| Compound | Space group | System | Method | Remark | ΔE_sub [eV] |
|---|---|---|---|---|---|
| NbCrN | P4/nmm | Sn substitutional on Cr, 1/8 substitution | HSE06 hybrid DFT | - | 1.66 |
| HfSi2 | C2/c | Ni substitutional on Si (next to 6 Hf and 2 Si), 1/20 substitution | OFR2 | doubtful: it includes the strain energy of another functional's geometry | -0.25 |
| PtB | R-3m | Ga substitutional on B, 1/14 substitution | DFT (PBEsol) | - | 0.79 |
| Ti5V2C3 | R-3m | O substitutional on C (site 1 of 2), 1/12 substitution | DFT-LDA | doubtful: it includes the strain energy of another functional's geometry | -4.84 |
| PtS | P42/mmc | Na substituting for Pt, 1 in 16 | DFT (PBEsol) | - | 0.15 |
| Mo2SnS6 | P3m1 | vanadium substitutional on Mo (site 1 of 2), 1/8 substitution | vdW-DF2 | - | -0.16 |
| β-TaNO | P21/c | Au substituting for Ta, 1 in 8 | r2SCAN+rVV10 | - | 10.97 |
| RuB | P-6m2 | W substituting for Ru, 1 in 18 | r2SCAN+SOC | doubtful: it includes the strain energy of another functional's geometry | 1.15 |
| zinc-blende GaAs | - | vanadium substitutional on Ga, 1/16 substitution | MACE-MPA-0 (machine-learned potential) | - | 1.38 |
| ordered Hg0.5Zn0.5Te | Pmn21 | Bi substitutional on Te (next to 3 Hg and 1 Zn), 1/16 substitution | rev-vdW-DF2 | doubtful: it includes the strain energy of another functional's geometry | 1.23 |
| La3Ir2PtSn3 | P31m | Bi substituting for Sn, 1 in 9 | r2SCAN+SOC | doubtful: it includes the strain energy of another functional's geometry | 0.50 |
| ordered NbAs0.25P0.75 | Cm | Te substitutional on As (site 1 of 2), 1/4 substitution | PET-OMat-S (machine-learned potential) | - | 1.31 |